Computed values

Task: estimate the LDA result for a sheet of MoTe4Br (space group P-1) (2 layers).
Answer: mean electron mass 0.37 m_e

Q: What does PBEsol give for ordered Na$_{0.5}$Li$_{0.5}$H$_2$N (space group Fdd2)?
A: The mean electron mass is 0.45 m_e.